Computed values

With r²SCAN, we obtain for pseudowollastonite-type barium germanate (C2/c) a theoretical density of 4.68 g/cm³, an energy relative to competing phases of -32 meV atom⁻¹ and a crystal binding energy relative to isolated atoms of 5.39 eV per atom. When BaGeO3 (hexagonal) is measured, the density is 4.73 g/cm³.
With r²SCAN, we obtain for Ca₂GaO₂(BO₃) (Ima2) an enthalpy of formation of -2.8 eV per atom.
Calculations on KNbTe2 (P63/mmc) with r2SCAN+rVV10 yield a theoretical density of 5.77 g/cm³, an energy relative to competing phases of 29 meV atom⁻¹ and a crystal binding energy relative to isolated atoms of 3.97 eV per atom.
With r²SCAN, we obtain for Cu5Sn2 (R-3m) an enthalpy of formation of 0.1 eV per atom.
With HSEsol, we obtain for Bi₁₂In₁₉IrO₄₈ (R3̄) an enthalpy of formation of -1.4 eV per atom.
Calculations on SrTi₃O₇ (P2₁/m) with r²SCAN yield an enthalpy of formation of -3.3 eV per atom.
With r2SCAN+rVV10, we obtain for MgCd₃Te₄ (I4̄2m) a theoretical density of 5.28 g/cm³, an energy relative to competing phases of 2 meV atom⁻¹ and a crystal binding energy relative to isolated atoms of 2.62 eV per atom.
With r²SCAN, we obtain for orthorhombic strontium stannate(001) surface (Pnma) a specific surface energy of 1.3 J m⁻².
Calculations on Ba₄Ga₈Ge₁₅ (I4̄2m) with r²SCAN yield a B0 of 63 GPa. In experiments on Ba4Ga8Ge15 (Pm-3n), the bulk modulus is 67.2 GPa (298 K, X-ray diffraction under pressure).
With r²SCAN, we obtain for PdOsO₄ (Cmmm) a mean atomic volume of 11 Å3/atom.
Calculations on Sr₁₂Ca₄BiAs₃Te₁₀ (Pm) with r2SCAN+rVV10 yield a modulus of rigidity (G) of 22 GPa and a Young's modulus E of 56 GPa.
With r²SCAN, we obtain for Nb₅N₆(202̄3) surface (P6₃/mcm) a specific surface energy of 2.2 J m⁻².
Calculations on Ca3FeAlSi3O12 (Ia-3) with r2SCAN+U yield a B0 of 163 GPa.
Calculations on AgGePH₃I₃ (Cc) with HSE yield a net magnetization of 0.0 Bohr magnetons per atom.
With r²SCAN, we obtain for TlScHf2S6 (P-31m) a B0 of 31 GPa.
Calculations on La₇Pd₃ (P6₃mc) with r²SCAN yield a B0 of 43 GPa.
With r2SCAN+rVV10, we obtain for rhombohedral gallium fluoride an enthalpy of formation of -2.9 eV per atom. Experiment gives GaF3 (R-3c) a formation enthalpy of -1163 kJ/mol, or -3.0134 eV/atom (hexagonal).
With derived from HSE06, and from the study of self-trapping (r2SCAN, with the carrier's self-interaction removed), we obtain for NaCaVO₄ (Cmcm) a calculated band gap Eg less the depth of the STH state of 3.54 eV.
Calculations on WMo₂Fe₃Ge₃ (P3m1) with HSE yield a calculated smallest valence-to-conduction band separation at the same k-point of 0.84 eV and a calculated band gap with SOC of 0.61 eV.
Calculations on neutral V_N in Ba₃BN₃ (P4/mmm) (N-rich) with r²SCAN yield a defect formation enthalpy ΔHf of 1.7 eV.
Calculations on the (01-11) surface of Ti6NbV7S26 (P-3) with r²SCAN yield a specific surface energy of 0.3 J m⁻².
With r²SCAN, we obtain for Fe₃Cd₂B (P4₁32) a largest atomic magnetic moment of 2.58 μ_B, a saturation magnetization of 1.06 T, an absolute DOS spin polarization at EF of 19 % and a ferromagnetic stabilization energy relative to the lowest competing magnetic order of 73 meV per magnetic atom.
With r²SCAN, we obtain for the (10-18) surface of Ti2TaN3 (P63/mmc) a specific surface energy of 2.5 J m⁻².
With r2SCAN+D4, we obtain for Ge₈AsTe (Cmc2₁) a modulus of rigidity (G) of 24 GPa and a Young's modulus E of 60 GPa.
With GGA-PBEsol, we obtain for Mg₂Hf₃ (P3̄m1) a modulus of rigidity (G) of 31 GPa and a Young's modulus E of 83 GPa.
With r²SCAN, we obtain for Li2Ti2As2O (I4/mmm) a modulus of rigidity (G) of 46 GPa and a Young's modulus E of 114 GPa.
Calculations on LiBeGa₄As₅ (I4̄) with r²SCAN yield a mean atomic volume of 20 Å3/atom.
Calculations on wolframite-type zinc tungstate with HSE yield a calculated smallest valence-to-conduction band separation at the same k-point of 4.44 eV.
Calculations on KAg₂₃Ni₇InF₄₈ (P1) with r2SCAN+U yield a mean atomic volume of 14 Å3/atom.
With r²SCAN, we obtain for ScZrPd (P4/nmm) a B0 of 103 GPa.
With an estimate of Ce³⁺'s light (r2SCAN+U ΔSCF and a learned potential's force constants, scaled to measurement), we obtain for Ba₂LuZrHO₅ (I4mm) an estimated Ce³⁺ 5d→4f emission energy of 1.83 eV.
With r²SCAN, we obtain for ZrNi₄As₂(110) surface (P4₂/mnm) a specific surface energy of 1.6 J m⁻².